r2SCAN-D4//ωB97X-D3(BJ) run on the gas-phase protolysis Ru(CH3)Cp(CO)2 + N2H4 → Ru(NH2NH)Cp(CO)2 + CH4 (remark: the same calculation in ωB97M-V missed its lab check on transition metals' reaction enthalpies) finished: 298 K reaction enthalpy = -15.4 kJ mol⁻¹
optB88-vdW on rev-vdW-DF2 geometries run on pristine m-WO₃(001), ordered monolayer of the carboxylic acid C3H6O2 (R-COOH → RCOO* + H*, R = ethyl, H* on a surface anion) (remark: not checked against measurements; a small difference, which magnifies errors; at one density or more, protons moved, so the layer isn't quite the equation's product) finished: differential reaction energy per molecule from 1.84 to 3.69 molecules/nm² (negative = favorable) = -1.6 eV